Computed values

With r2SCAN+rVV10, we obtain for the band of the Si-O stretch of OH bonded to Si (mixed with the bend of OH bonded to Si; motion of the slab's own bonds; 5 modes per cell) at the reacting site before the step Y-O-H* + HfCl4 → Y-O-HfCl3* + HCl (earlier: YCp3 binds at O-H and loses Cp as CpH, then H2O replaces the grafted group's Cp with OH, releasing CpH (twice)) on α-cristobalite SiO2(101) with 4.9 single silanols per nm² (1.6 nm² cell) (remark: not checked against measurements; one OH had gained or lost an atom beforehand, which the equation doesn't show; noisy force constants) an infrared intensity (per cell, field normal to the surface) of 320 km/mol.